First-principles data

a-Al0.7Ti0.3O1.65/GaN interface; dielectric-dependent PBE0 (remark: a learned potential made the glass); calculated Eg,ins 6.060 eV
a-Si0.9Sc0.1O1.95/Si interface; dielectric-dependent PBE0 (remark: a learned potential made the glass; this method failed its lab check); calculated Eg,ins 9.126 eV
amorphous Hf0.6Y0.4O1.8 on SiGe3; dielectric-dependent PBE0 (remark: a learned potential made the glass; this method failed its lab check); calculated Eg,ins 6.224 eV
a-Si0.9Mg0.1O1.16N0.5/GaN interface; dielectric-dependent PBE0 (remark: a learned potential made the glass); calculated Eg,ins 6.646 eV
a-P2O5/SiGe interface; dielectric-dependent PBE0 (remark: a learned potential made the glass; this method failed its lab check); calculated Eg,ins 8.908 eV
a-Al0.8Hf0.2O1.16N0.29/GaN interface; dielectric-dependent PBE0 (remark: a learned potential made the glass); calculated Eg,ins 5.815 eV
amorphous Sc0.8Zn0.2O1.4 on GaN; dielectric-dependent PBE0 (remark: a learned potential made the glass); calculated Eg,ins 5.455 eV
a-Ta0.6Si0.4O2.3/single-layer MoTe2 interface; dielectric-dependent PBE0 (remark: a learned potential made the glass; this method failed its lab check); calculated Eg,ins 6.379 eV
a-Mg0.9Al0.1O0.64N0.27/4H-SiC interface; dielectric-dependent PBE0 (remark: a learned potential made the glass); calculated Eg,ins 3.573 eV
a-Hf0.8La0.2O1.9/In2AsP interface; dielectric-dependent PBE0 (remark: a learned potential made the glass; this method failed its lab check); calculated Eg,ins 6.216 eV
amorphous Al0.6P0.4O1.38N0.35 on GaN; dielectric-dependent PBE0 (remark: a learned potential made the glass); calculated Eg,ins 7.366 eV
a-SiO2/InGaSb2 interface; dielectric-dependent PBE0 (remark: a learned potential made the glass; this method failed its lab check); calculated Eg,ins 9.830 eV
amorphous Mg0.7Nb0.3O1.24N0.14 on GaN; dielectric-dependent PBE0 (remark: a learned potential made the glass); calculated Eg,ins 4.988 eV
amorphous Zr0.8P0.2O1.28N0.55 on GaN; dielectric-dependent PBE0 (remark: a learned potential made the glass); calculated Eg,ins 4.434 eV
a-Y0.6La0.4O1.5/InAs interface; dielectric-dependent PBE0 (remark: a learned potential made the glass; this method failed its lab check); calculated Eg,ins 5.334 eV
a-Hf0.7B0.3O1.59N0.18/4H-SiC interface; dielectric-dependent PBE0 (remark: a learned potential made the glass); calculated Eg,ins 5.708 eV
a-Lu0.6Y0.4O1.5/GaN interface; dielectric-dependent PBE0 (remark: a learned potential made the glass); calculated Eg,ins 5.684 eV
a-Tm0.9Ti0.1O1.55/4H-SiC interface; dielectric-dependent PBE0 (remark: a learned potential made the glass; 4f levels left out); calculated Eg,ins 5.663 eV
amorphous ZrO2 on InP; dielectric-dependent PBE0 (remark: a learned potential made the glass; this method failed its lab check); calculated Eg,ins 5.448 eV
a-Si0.7Mg0.3O1.7/4H-SiC interface; dielectric-dependent PBE0 (remark: a learned potential made the glass); calculated Eg,ins 8.444 eV
a-LuTbO3/GaN interface; dielectric-dependent PBE0 (remark: a learned potential made the glass; 4f levels left out); calculated Eg,ins 5.537 eV
amorphous Be0.8Ti0.2O1.2 on InGaAs2; dielectric-dependent PBE0 (remark: a learned potential made the glass; this method failed its lab check); calculated Eg,ins 6.125 eV
amorphous Al0.9B0.1O1.5 on 4H-SiC; dielectric-dependent PBE0 (remark: a learned potential made the glass); calculated Eg,ins 7.371 eV
a-Lu0.6Hf0.4O1.7/GaN interface; dielectric-dependent PBE0 (remark: a learned potential made the glass); calculated Eg,ins 6.005 eV
a-Si0.9Al0.1O1.95/SiGe3 interface; dielectric-dependent PBE0 (remark: a learned potential made the glass; this method failed its lab check); calculated Eg,ins 9.318 eV
a-SiO0.8N0.8/Ge interface; dielectric-dependent PBE0 (remark: a learned potential made the glass; this method failed its lab check); calculated Eg,ins 6.428 eV
amorphous Al2Ti2O7 on InAs; dielectric-dependent PBE0 (remark: a learned potential made the glass; this method failed its lab check); calculated Eg,ins 5.569 eV
amorphous Be2Y2O5 on 4H-SiC; dielectric-dependent PBE0 (remark: a learned potential made the glass); calculated Eg,ins 6.579 eV
a-Zr0.6Hf0.4O2/Si interface; dielectric-dependent PBE0 (remark: a learned potential made the glass; this method failed its lab check); calculated Eg,ins 5.633 eV
amorphous Al0.9Nb0.1O1.6 on 4H-SiC; dielectric-dependent PBE0 (remark: a learned potential made the glass); calculated Eg,ins 6.923 eV
a-Ti0.6Si0.4O1.45N0.36/InP interface; dielectric-dependent PBE0 (remark: a learned potential made the glass; this method failed its lab check); calculated Eg,ins 4.721 eV
a-Ti0.8Ta0.2O2.1/4H-SiC interface; dielectric-dependent PBE0 (remark: a learned potential made the glass); calculated Eg,ins 4.865 eV